First-principles data

- CCaNi<sub>2</sub> (P6<sub>4</sub>22): DFT-r2SCAN total magnetic moment per atom 0.00 Bohr magnetons per atom
- C<sub>4</sub>MnSc<sub>3</sub> (Immm): DFT-r2SCAN cell volume per atom 11.4 Å3/atom
- C<sub>4</sub>GeSi<sub>3</sub> (Pmn2<sub>1</sub>): DFT-PBE E<sub>f</sub> -0.04 eV per atom
- BaSi<sub>2</sub>Te<sub>6</sub>Zn (P1): HSEsol computed energy band gap 1.97 eV
- Rb2MnPdF6 (P4/mmm): r2SCAN+U cell volume per atom 15.5 Å3/atom
- B<sub>4</sub>Be<sub>24</sub>C<sub>11</sub> (Imm2): r2SCAN+rVV10 total magnetic moment per atom 0.00 Bohr magnetons per atom
- Cl<sub>6</sub>FLi<sub>4</sub>V (F-43m): r2SCAN+U E<sub>f</sub> -2.02 eV per atom
- H<sub>4</sub>N<sub>2</sub>Sr<sub>2</sub> (Imm2): DFT-r2SCAN electronic dielectric permittivity ε<sub>el</sub> (r2SCAN meta-GGA) 3.33